Task: estimate the PET-OMAD-S (machine-learned potential) result for Al2B2N3As [No. 8].
Answer: atomic volume 12 A^3/atom

Q: What does r²SCAN give for Au3Pt2Fe [No. 8]?
A: The crystallographic density Dx is 17.88 g/cm³, the mean nearest-neighbour (NN) spacing is 2.721 angstrom, the length of lattice vector a is 12.15 angstrom, the unit cell dimension b is 2.863 angstrom, the c lattice constant is 5.690 angstrom and the interaxial angle β in the conventional cell is 103.4 deg.

Task: estimate the MACE-MPA-0 (machine-learned potential) result for ZrHf3CN2 [No. 160].
Answer: Voigt–Reuss–Hill shear modulus 105.3 GPa, Hill-averaged Young's modulus 271.2 GPa, C11 391.6 GPa, C12 143.4 GPa, C13 125.1 GPa and C33 355.2 GPa

Task: estimate the MACE-MPA-0 (machine-learned potential) result for Np2Se5 (001) [No. 137] (slab thickness = 5.2 Å).
Answer: γ_surf 0.4 J m⁻²

Q: What does PBEsol+DMFT give for Ni2Co3Fe3 [No. 69]?
A: The largest persistent d-electron local moment in the paramagnet is 1.986 μB and the maximum instantaneous local moment of a d shell is 2.452 μB.

Q: What does PBEsol give for In8GaSi [P1]?
A: The mean interatomic distance between silicon and its 12 nearest neighbouring atoms is 3.263 angstrom.

Q: What does LDA give for a neutral native In interstitial in InZnMoF6 [No. 149] (27-atom host supercell) (remark: doubtful: the moment doesn't fit the electron count, so bands are partly filled on this k-mesh)?
A: The total spin magnetic moment of the cell is 8.242 μB and the maximum local spin moment is 2.333 μB.

Task: estimate the PBEsol result for a neutral native P interstitial in Ba4P2S [No. 141] (28-atom supercell, elemental reference states) (remark: doubtful).
Answer: defect formation energy 0.2 eV

Q: What does HSE06 give for the (0001) surface of Pd3Zn2Al2 [R-3m] (20.4 Å film)?
A: The work function is 4.2 eV.

Q: What does MS1 give for a neutral Sb vacancy (site 1 of 5) in In7P2Sb5 [Cm] (42-atom cell, from the pure elements) (remark: doubtful: it includes the strain energy of another functional's geometry)?
A: The defect formation energy is 2.0 eV.

Q: What does r²SCAN give for a neutral Fe vacancy (6-fold site) in Fe2Cr3MgO8 [No. 160] (28-atom host supercell)?
A: The average outward movement of the atoms coordinating the defect site is 0.144 angstrom and the largest atomic shift in the host crystal is 0.172 angstrom.

Task: estimate the PBEsol result for a thin film exposing the (11-20) face of NiCo2Ir (with a thickness of about 8 Å).
Answer: magnetic moment 1.2 μ_B/atom

Task: estimate the HSE06 result for CoSrSi (100) [No. 129] (slab thickness = 5.8 Å).
Answer: calculated VBM–CBM gap 0.0 eV

Task: estimate the N12 result for the (010) surface of NiCuAl [Cmcm] (17.6 Å film).
Answer: work function 4.5 eV

Q: What does PBEsol give for Zn4Au5Ge [No. 123]?
A: The length of lattice vector a is 3.204 angstrom, the c lattice constant is 15.41 angstrom, the crystallographic density Dx is 13.85 g/cm³, the mean nearest-neighbour (NN) spacing is 2.727 angstrom and the minimum nearest-neighbour distance is 2.712 angstrom.

Task: estimate the DD-RSH-CAM result for a neutral Y vacancy in TaLu2YO7 [No. 63] (44-atom host supercell).
Answer: calculated maximum bandgap in the neighbourhood of the Fermi energy 2.837 eV, calculated energy gap between occupied and unoccupied states 0.000 eV, total spin magnetic moment of the cell 3 μB and maximum local spin moment 0.859 μB

Task: estimate the r²SCAN result for a neutral Al vacancy (site 3 of 6) in GaAl3As4 [R3m] (48-atom cell, from the pure elements).
Answer: defect formation energy 4.6 eV

Q: What does r²SCAN give for Pd6FeCr [No. 123]?
A: The E_f is -0.1 eV per atom.

Q: What does r²SCAN give for Cu6PtPdCd4 [No. 166]?
A: The N(E) within ~0.4 eV of EF is 0.275 states/eV per atom.

Q: What does PBEsol give for a Si substitutional on Ge (site 1 of 3) in HfPt3La2Ge4 [No. 21] (substitution level 1/12)?
A: The ΔE_sub is -0.4 eV.

Q: What does r²SCAN give for Sn2Sr5 (001) [No. 15] (slab thickness = 8.4 Å) (remark: doubtful: the gap is so narrow that the bands may be crossed or inverted)?
A: The calculated VBM–CBM gap is 0.1 eV.

Q: What does HSE06+D3 give for an atomically thin sheet of CuI [No. 164] (N = 2 layers)?
A: The calculated VBM–CBM gap is 3.2 eV.
Experiment gives bulk CuI (sphalerite, F-43m) a band gap of 3.06 eV (298 K).

Task: estimate the r²SCAN result for InTa4 (001) [No. 87] (slab thickness = 5.2 Å) (remark: doubtful).
Answer: N(E) within ~0.2 eV of EF 0.952 states/eV per atom

Task: estimate the MEAM (force field) result for D022 Pt3V (100) [No. 139] (slab thickness = 5.8 Å).
Answer: γ_surf 2.6 J m⁻²

Task: estimate the HISS result for Si substituting for As in Ni5GaAs [P4/mmm] (1 in 4).
Answer: N(E) within ~0.4 eV of EF 0.202 states/eV per atom

Task: estimate the HSE06 result for a Sn substitutional on vanadium in A15 V3Ge [No. 223] (substitution level 1/24).
Answer: ΔE_sub 1.0 eV

Q: What does OFR2 give for Sc3Sn5 [P-62m]?
A: The N(E) within ~0.4 eV of EF is 0.738 states/eV per atom.

Task: estimate the PBEsol result for BaI2O6 [No. 15].
Answer: atomic volume 18 A^3/atom

Task: estimate the SevenNet-l3i5 (machine-learned potential) result for PtRhSr4 [No. 15].
Answer: wavenumber of the lowest-lying optical phonon at the Brillouin zone centre (negative if imaginary) 41.57 cm⁻¹

Task: estimate the r²SCAN result for TiWHf2O8 (100) [No. 44] (slab thickness = 10.0 Å).
Answer: work function 4.6 eV

Task: estimate the PBEsol result for BiInAu [No. 156].
Answer: C44 16.40 GPa, Poisson's ratio (Voigt–Reuss–Hill average) 0.412, longitudinal sound speed in the polycrystalline material 2.849 km s⁻¹, transverse wave speed cT in a polycrystalline solid 1.101 km s⁻¹ and Debye temperature from elastic constants 125.9 K

Q: What does r²SCAN give for a Fe substitutional on Co (site 1 of 8) in Co2VNbGe2 [No. 6] (substitution level 1/16)?
A: The length of lattice vector a is 7.891 angstrom, the unit cell dimension b is 3.948 angstrom, the c lattice constant is 11.83 angstrom, the mean dopant–neighbour distance over the 8 closest atoms is 2.435 angstrom and the relative variation of the volume per atom is 0.266 %.